First-principles data

| Compound | Space group | Case | Functional | Result |
|---|---|---|---|---|
| Sc4RuRh2 | R-3m | 99Ru Mössbauer spectrum | r2SCAN meta-GGA | Ru isomer shift δ (vs. Ru metal) -0.12 mm/s; quadrupole coupling eQV_zz at the Ru site 0.13 mm/s; EFG Vzz (Ru) 1.74 ×10²¹ V/m²; quadrupole asymmetry parameter for ruthenium 0.00 |
| Ti2FeRu2Rh3B2 | Pbam | 99Ru Mössbauer spectrum | r2SCAN meta-GGA | Ru isomer shift δ (vs. Ru metal) -0.16 mm/s; quadrupole coupling eQV_zz at the Ru site 0.16 mm/s; EFG Vzz (Ru) 2.07 ×10²¹ V/m²; quadrupole asymmetry parameter for ruthenium 0.58 |
| FeRuIrSi | F-43m | 99Ru Mössbauer spectrum | r2SCAN meta-GGA | Ru isomer shift δ (vs. Ru metal) -0.50 mm/s; quadrupole coupling eQV_zz at the Ru site 0.00 mm/s |
| Gd3Ru2Ge3 | Cmcm | 99Ru Mössbauer spectrum | r2SCAN meta-GGA | Ru isomer shift δ (vs. Ru metal) -0.39 mm/s; quadrupole coupling eQV_zz at the Ru site -0.41 mm/s; EFG Vzz (Ru) -5.23 ×10²¹ V/m²; quadrupole asymmetry parameter for ruthenium 0.47 |
| MoFeRuZn | F-43m | 99Ru Mössbauer spectrum | r2SCAN meta-GGA | Ru isomer shift δ (vs. Ru metal) -0.10 mm/s; quadrupole coupling eQV_zz at the Ru site 0.07 mm/s; EFG Vzz (Ru) 0.86 ×10²¹ V/m²; quadrupole asymmetry parameter for ruthenium 0.00 |
| La3Ru2Ag | P4/mmm | 99Ru Mössbauer spectrum | r2SCAN meta-GGA | Ru isomer shift δ (vs. Ru metal) 0.00 mm/s; quadrupole coupling eQV_zz at the Ru site 0.20 mm/s; EFG Vzz (Ru) 2.59 ×10²¹ V/m²; quadrupole asymmetry parameter for ruthenium 0.00 |
| Mg4RuGa5 | I4mm | 99Ru Mössbauer spectrum | r2SCAN meta-GGA | Ru isomer shift δ (vs. Ru metal) -0.31 mm/s; quadrupole coupling eQV_zz at the Ru site -0.29 mm/s; EFG Vzz (Ru) -3.68 ×10²¹ V/m²; quadrupole asymmetry parameter for ruthenium 0.00 |
| LaRuAl4 | Pmma | 99Ru Mössbauer spectrum | r2SCAN meta-GGA | Ru isomer shift δ (vs. Ru metal) -0.22 mm/s; quadrupole coupling eQV_zz at the Ru site -0.22 mm/s; EFG Vzz (Ru) -2.90 ×10²¹ V/m²; quadrupole asymmetry parameter for ruthenium 0.55 |
| Cs3RuBr7 | P4/mbm | 99Ru Mössbauer spectrum | r2SCAN+rVV10 | Ru isomer shift δ (vs. Ru metal) -0.47 mm/s; quadrupole coupling eQV_zz at the Ru site 1.67 mm/s; EFG Vzz (Ru) 21.6 ×10²¹ V/m²; quadrupole asymmetry parameter for ruthenium 0.07 |
| PaRuPH | P4/nmm | 99Ru Mössbauer spectrum | r2SCAN meta-GGA | Ru isomer shift δ (vs. Ru metal) -0.39 mm/s; quadrupole coupling eQV_zz at the Ru site -0.07 mm/s; EFG Vzz (Ru) -0.93 ×10²¹ V/m²; quadrupole asymmetry parameter for ruthenium 0.00 |
| Ag3Mg2RuO6 | C2/m | 99Ru Mössbauer spectrum | r2SCAN meta-GGA | Ru isomer shift δ (vs. Ru metal) 0.04 mm/s; quadrupole coupling eQV_zz at the Ru site 0.23 mm/s; EFG Vzz (Ru) 3.03 ×10²¹ V/m²; quadrupole asymmetry parameter for ruthenium 0.65 |
| SrRu2AsP | I4mm | 99Ru Mössbauer spectrum | r2SCAN meta-GGA | Ru isomer shift δ (vs. Ru metal) -0.49 mm/s; quadrupole coupling eQV_zz at the Ru site 0.38 mm/s; EFG Vzz (Ru) 4.95 ×10²¹ V/m²; quadrupole asymmetry parameter for ruthenium 0.38 |
| Sc3Ru3BP2 | P-62m | 99Ru Mössbauer spectrum | r2SCAN meta-GGA | Ru isomer shift δ (vs. Ru metal) -0.30 mm/s; quadrupole coupling eQV_zz at the Ru site 0.41 mm/s; EFG Vzz (Ru) 5.31 ×10²¹ V/m²; quadrupole asymmetry parameter for ruthenium 0.70 |
| MoRuRhIr | Pmmm | 99Ru Mössbauer spectrum | r2SCAN meta-GGA | Ru isomer shift δ (vs. Ru metal) -0.06 mm/s; quadrupole coupling eQV_zz at the Ru site -0.16 mm/s; EFG Vzz (Ru) -2.03 ×10²¹ V/m²; quadrupole asymmetry parameter for ruthenium 0.62 |
| SrBiCoRuO6 | Pc | 99Ru Mössbauer spectrum | r2SCAN meta-GGA | Ru isomer shift δ (vs. Ru metal) -0.03 mm/s; quadrupole coupling eQV_zz at the Ru site -0.35 mm/s; EFG Vzz (Ru) -4.56 ×10²¹ V/m²; quadrupole asymmetry parameter for ruthenium 0.13 |
| Sc3RuPd2Ga3 | P-62m | 99Ru Mössbauer spectrum | r2SCAN meta-GGA | Ru isomer shift δ (vs. Ru metal) -0.37 mm/s; quadrupole coupling eQV_zz at the Ru site 0.77 mm/s; EFG Vzz (Ru) 9.95 ×10²¹ V/m²; quadrupole asymmetry parameter for ruthenium 0.00 |